Computed values

ωB97M-V/C-PCM//B3LYP-D4 predicts that the breaking of the Si-N bond of the SiN_x model cluster Si(NHSiH₃)₂F-NHSiH₃ by the H₃PO₄/H₃O⁺ pair in water (3 extra explicit H2O, [preassociated etchant] = 1 M, associative mechanism) (remark: this method missed its lab check; the change with temperature is unreliable; ωB97M-V's Si-N barriers are far below those from measured etch rates) has a log10 k (Eyring, per bond, k in s⁻¹, 80 °C, 1 M preassociated etchant) of 5.5 and a log10 k (Eyring, per bond, k in s⁻¹, 160 °C, 1 M preassociated etchant) of 5.1.
transition-state theory with Eckart tunneling on r²SCAN-D4//ωB97X-D3(BJ) gives the gas-phase reaction Ru(C2H5)Cp(CO)2 + SiCl(OSiH3)3 → Ru(C2H5)Cl(CO)2 + Si(OSiH3)3(cyclo[CHCHCHCHCH]) (second reactant: a molecular model of a chloride; surface modeled: silica) (remark: not checked against measurements) a log10 k_HPL at 100 °C (k in cm³/molecule/s) of -47.5, a log10 k_HPL at 200 °C (k in cm³/molecule/s) of -41.2, a log10 k_HPL at 300 °C (k in cm³/molecule/s) of -37.1 and a log10 k_HPL at 400 °C (k in cm³/molecule/s) of -34.1.
DFT-LDA gives germanium and titanium co-doped ZrO₂, antipolar orthorhombic phase (Pbca), at 3.12% and 3.12% of cation sites, respectively (relaxed lattice parameters and positions (zero stress), one Zr₃₀GeTiO₆₄ SQS, no configurational averaging) (remark: not checked against measurements) a total energy relative to the ferroelectric orthorhombic phase (Pca21) of -4.0 meV per formula unit.
ωB97M-V//ωB97X-D3(BJ) predicts that the gas-phase protolysis Pt(CH3)2(cod) + CH3CH2OH → Pt(CH3CH2O)(CH3)(cod) + CH4 (cod: 1,5-cyclooctadiene) (remark: this method missed its lab check on transition metals' reaction enthalpies) has an enthalpy of reaction at 298 K of -27.5 kJ/mol, a free enthalpy of reaction ΔrG at 100 °C and 1 bar of -13.1 kJ/mol, a free enthalpy of reaction ΔrG at 200 °C and 1 bar of -8.6 kJ/mol, a free enthalpy of reaction ΔrG at 300 °C and 1 bar of -3.9 kJ/mol and a free enthalpy of reaction ΔrG at 400 °C and 1 bar of 0.9 kJ/mol.
PBEsol on HSE06 geometries predicts that Zn on Al's site next to a vacancy of N in wurtzite AlN (P63mc) (charge +1, spin 1/2, about Cs symmetry, nucleus: Al with 3 N at 1.82 to 1.83 Å, 3.53 Å from the atom with the most spin) has a ²⁷Al quadrupolar coupling constant of 27.0 MHz and a ∫(ρ↑ − ρ↓) dV over the atom's Voronoi cell of 0.110 electrons.
PBEsol on r²SCAN geometries gives an Rh atom dissolved interstitially in amorphous MgSiO₃ (q = -1, EF = Eg/2 above the VBM, average of the lowest-energy sites of all cells) (remark: not checked against measurements; a learned potential made the glass) an E_sol (ref. bulk Rh) of 3.87 eV and an insertion energy relative to an isolated Rh atom of -2.80 eV.
r²SCAN+rVV10 on r²SCAN geometries gives an interstitial Cd atom in porous organosilicate glass (SiCOH) with two methyls per three Si atoms (charge state q = 0, lowest-energy site per supercell, averaged over supercells) (remark: not checked against measurements; the glass is a bond-switching model) an E_sol (ref. bulk Cd) of 1.03 eV and an insertion energy relative to an isolated Cd atom of -0.30 eV.
r²SCAN gives Tiᵢ diffusion in bixbyite Y₂O₃ (path: the lowest for long-range travel, charge +4) (remark: depends on the cell's size; a rival form or path lies close; not checked against measurements) a migration barrier at a hydrostatic volumetric strain of -1.5% of 1.917 eV, a migration barrier at a hydrostatic volumetric strain of +1.5% of 1.955 eV, an Em at -2% biaxial (001) in-plane strain, most favourable orientation of 1.636 eV, an Em at +2% biaxial (001) in-plane strain, most favourable orientation of 1.549 eV, an Em under [110] uniaxial stress at -1% strain (most favourable orientation) of 1.792 eV and an Em under [110] uniaxial stress at +1% strain (most favourable orientation) of 1.778 eV.
PBEsol on HSE06 geometries predicts that Ga on Si's site next to Mg on Si's site in α-quartz SiO2 (P3221) (charge 0, spin 1/2, about C1 symmetry, nucleus: Si with 4 O at 1.56 to 1.64 Å, 3.96 Å from the atom with the most spin) has a ∫(ρ↑ − ρ↓) dV over the atom's Voronoi cell of 0.001 electrons.
HSE predicts that a near-interface N–H complex (N on the Si site) in HfO₂/Si(001) (in the silicon, 1.8 Å away from interface 1 with HfO₂, top (001) face) (remark: one site in one model; includes a wider rearrangement of the stack; its depth differs with its charge; not checked against measurements) has a passivation energy E_pass vs. molecular H₂ (EF = Ev + Eg/2 of Si, exothermic if negative) of -1.21 eV.
r²SCAN+rVV10//rev-vdW-DF2 gives the reaction 3 AlH3(N(CH3)3)(g) + IrF6(g) → Ir(s) + 3 AlHF2(g) + 3 N(CH3)3(g) + 3 H2(g) (remark: this method missed its lab check, putting depositions too far uphill) a reaction energy (electronic) of -12.32 eV, a reaction free energy ΔG(T = 200 °C, pi = 1 bar for each gas) of -15.99 eV, a reaction free energy ΔG(T = 300 °C, pi = 1 bar for each gas) of -16.69 eV and a reaction free energy ΔG(T = 400 °C, pi = 1 bar for each gas) of -17.39 eV.
HSE06-D3(BJ) on r²SCAN+rVV10 geometries predicts that a parallel bilayer of CdI₂-type ZnBr₂ on HfSe₂, strained to a common lattice, AbC BcA stacked (registry given bottom first, anions in caps, strained to a shared lattice constant a) (remark: not checked against measurements; sensitive to the layer spacing, which this method didn't relax) has a ΔE_stack vs. AbC AbC of 13.63 meV per unit cell.
rev-vdW-DF2 predicts that the transition state for N diffusion into Al/Ru-terminated RuAl(110) (N areal density 1.3 nm⁻², path endpoints: lowest-energy sites on the surface and up to 2.15 Å below it) has a vibrational wavenumber of N in the frozen host (lower of two modes normal to the path) of 442 cm^-1 and an upper transverse-mode frequency of nitrogen in the rigid-lattice approximation of 781 cm^-1.
GGA-PBEsol gives the band of the bend of CH bonded to two C and Hf (mixed with the C-C stretch of CH bonded to two C; C-C stretch of CH3 bonded to C; the 3rd highest in wavenumber of 8 such; one mode per cell) at the reacting site after the step O-H* + Hf(MeCp)2Me(OMe) → O-Hf(MeCp)2(OMe)* + CH4 on hydroxylated α-Al₂O₃(0001) (15.3 bridging OH/nm²) (supercell cross-section 1.4 nm²) (remark: not checked against measurements; the product may have lower forms; rough, from few k-points) an integrated IR absorption intensity per cell, summed over both in-plane polarisations of 4.9 km/mol.
HSE gives N on O's site with added H near the interface of amorphous Al2O3 on β-Ga2O3(-201) (site 3.3 Å deep in the β-Ga₂O₃ layer from interface 1) (remark: one site in one model) a net spin magnetic moment in charge state 0 of 0.00 Bohr magnetons.
RPBE gives a normal Si-O bond near the amorphous SiO₂/amorphous InGaZnO₄ interface (model 2) (0.8 Å into the amorphous SiO2 from interface 2, total charge 0, reaction: Si-O + H2 → Si-H + H-O) (remark: one path at one site in one model; the climb out of an intermediate well exceeds this barrier; more than one step, with one saddle converged; no saddle lies above both ends; not checked against measurements) a back-reaction barrier, Eb,rev of 0.00 eV.
G₀W₀@r²SCAN + r²SCAN relaxation energies predicts that the point defect Pd_Ba in tetragonal BaTiO₃ (No. 99) (remark: the perfect host is probably unstable at 0 K; less sure for a partly filled d or f shell; the host's gap is unsure; not converged with the cell's size; not checked against measurements) has a (+2/+1) CTL above the VBM of 0.52 eV and a (+1/0) CTL above the VBM of 0.77 eV.
DD-PBE0 on HSE06 geometries gives the P_Ge–Al_Ge complex in α-quartz GeO₂ (No. 152) (charge +1, spin 1/2, about C1 symmetry, nucleus: P with 4 O at 1.52 to 1.55 Å, part of the defect, 4.12 Å from the atom with the most spin) (remark: HSE06, which gave the structure, may spread the hole too far) a ∫(ρ↑ − ρ↓) dV over the atom's Voronoi cell of 0.000 electrons.
binary-encounter-Bethe (BEB) theory on Hartree-Fock orbitals with an ωB97M-V threshold predicts that gaseous SiF2(SH) (name: difluoro(sulfanyl)silicon) (remark: this method missed its lab check) has a peak electron-impact total ionization cross section (TICS) of 7.86 Å².
r²SCAN gives an ordered alloy formed by replacing 1 out of every 8 P atoms with Sb in InP (No. 216) (F4̄3m In₈P₇Sb cell, zero net charge, [111] tensile loading, transverse and shear stresses relaxed) a strain perpendicular to both the pulling direction and [11̄0] at 1% axial extension of -0.2 %, a strain perpendicular to both the pulling direction and [11̄0] at 2.5% axial extension of -0.5 %, a strain perpendicular to both the pulling direction and [11̄0] at 5% axial extension of -1.0 %, a strain perpendicular to both the pulling direction and [11̄0] at 7.5% axial extension of -1.4 %, a strain perpendicular to both the pulling direction and [11̄0] at 10% axial extension of -1.7 % and a strain perpendicular to both the pulling direction and [11̄0] at 12.5% axial extension of -1.9 %.
r²SCAN gives an extra H atom in amorphous Ru80P20 (mean over cells, at the highest saddle of the easiest endless path) (remark: a learned potential made the glass) a closest host-atom distance from H of 1.71 Å and a Nc of H of 3.7.
r²SCAN gives an O atom (bonded to 3 Ga; 2.62 Å from the defect) at an O vacancy holding one H (charge -1; as H on metal; the missing O was bonded to 2 Ga and 1 Zn; nearest metals Ga at 1.6 Å, Zn at 1.8 Å, Ga at 3.1 Å, Zn at 3.4 Å and Ga at 3.5 Å) in amorphous Ga-Zn mixed oxide with a molar Ga-to-Zn ratio of 2:1 (remark: not checked against measurements; a learned potential made the glass; metals trap two of the electrons; without the cell's charged background, about 0.2 eV higher per unit of positive charge; with the core hole its sign may differ) an initial-state O 1s binding energy relative to the average for oxygen in the defect-free film of -0.14 eV and an initial-state O 1s core-level binding energy shift relative to the same atom in the defect-free structure of -0.05 eV.
rev-vdW-DF2 gives Si_i (within the layer) in free-standing single-layer WSi₂N₄ a q at EF = E_VBM + Eg/2 of 0.00 e.
ωB97M-V/SMD//B3LYP-D4 predicts that Si-N bond scission by aqueous HF in SiF₃-N(SiH₃)₂ (a model cluster for Si3N4) (associative path, 1 extra explicit water, 1 M etchant) (remark: this method missed its lab check; the change with temperature is unreliable; ωB97M-V's Si-N barriers are far below those from measured etch rates) has an overall free-energy barrier ΔG‡ (80 °C, largest climb from the reactants or any earlier minimum) of 69.4 kJ/mol and a per-bond log10 TST rate (rate in s⁻¹) for 1 M etchant at T = 80 °C of 2.6.
r²SCAN+rVV10//rev-vdW-DF2 predicts that the surface reaction AlH(CH₃)* → Al(CH₃)* + H* on aluminum-terminated D023-ZrAl₃(110) (remark: the same calculation in rev-vdW-DF2 missed its lab check) has a forward barrier Ea,fwd, referenced to the adsorbed reactant of 0.29 eV.
PBEsol on r²SCAN geometries gives the point defect Be_Ti in TiAl₃ (No. 139) (remark: not checked against measurements) a defect formation energy of dissolved Be, chemical potentials fixed by bulk Be and bulk Ti of 2.97 eV.
HISS predicts that Ru on Ti's site in rutile TiO2 (P42/mnm) (net spin 3 μB at charge +1 and 2 μB at charge 0, in a metastable form at charge +1) (remark: depends on the cell's size; such barriers missed their lab check, and real ones can be far lower) has a Marcus barrier for electron capture in charge state +1 of 0.56 eV.
r²SCAN ΔSCF gives the S_Ge–Bi_Ge complex in Ge (at the measured lattice, charge +1, atom: Bi with 3 Ge at 2.69 Å and 1 S at 3.22 Å, part of the defect) (remark: such values missed their lab check, which had only other elements; one k-point can split like atoms by about 0.3 eV; the frozen core may make Bi's shifts too large) a Bi 4f core-level shift with respect to Bi_Ge in the +1 charge state of -0.61 eV, an initial-state contribution to the Bi 4f core-level shift relative to substitutional Bi on the Ge site in charge state +1 of -0.64 eV and a Bi 4f XPS shift due to final-state effects (referenced to bismuth substituting for germanium in the +1 charge state) of 0.03 eV.
r²SCAN predicts that N interstitial at the C-core 90° basal Shockley partial dislocation in SiC (No. 186) (4H polytype, Burgers vector 1/3⟨1-100⟩, line along ⟨11-20⟩, glide plane (0001), core structure: glide set, with the double-period reconstruction, one defect per 12.3 Å of line) has a shortest bond length of N at the dislocation core in the 0 charge state of 1.43 Å, a Loewdin partial charge of the nitrogen atom at the dislocation core, for overall defect charge 0 of -0.72 e, a Hirshfeld magnetic moment of N at the dislocation core in charge state 0 of 0.07 Bohr magnetons, a distance from the dislocation core center to the most stable site, q = 0 of 0.4 Å and a percentage excess in Voronoi volume, in the pristine core, at its preferred site in charge state 0 of -0.8 %.
PBEsol on HSE06 geometries gives Os on Zr's site in monoclinic ZrO2 (P21/c) (charge 0, spin 1, about C1 symmetry, nucleus: Os with 6 O at 1.92 to 2.15 Å, part of the defect and with the most spin) (remark: transition-metal guests' couplings missed their lab check; much of the isotropic part may be the PAW potential's error; the PAW potential made test molecules' isotropic parts too large; the orbital term is left out, and may be large; the isotropic part lacks core polarization) a ¹⁸⁹Os isotropic hyperfine coupling constant of -184 MHz.
GGA-PBEsol gives Zn at the Cu Σ11 (332) symmetric tilt GB with [11̄0] tilt axis (fcc) (A = 1.20 nm² per solute) (remark: only its sign in r2SCAN was checked against measurements) a Rice-Wang ΔW_sep per solute, no solute migration to a better surface site after cleavage (< 0 embrittling) of -0.12 eV.
r²SCAN+rVV10 on rev-vdW-DF2 geometries predicts that an ordered monolayer of the carboxylic acid C8H8O2 (R-COOH → RCOO* + ½ H2, R = benzyl) on unmodified silver (111) (remark: not checked against measurements; a small difference, which magnifies errors) has a reaction energy ΔEr per molecule inserted into the monolayer (from 3.47 to 3.97 molecules/nm², negative if downhill) of -0.5 eV and a reaction energy ΔEr per molecule inserted into the monolayer (from 3.97 to 4.63 molecules/nm², negative if downhill) of -0.8 eV.